Simulation summary

Within r2SCAN+rVV10, Ca$_{5}$Sn$_{3}$H [No. 140] is found to have a V/N of 27.3 Å3/atom.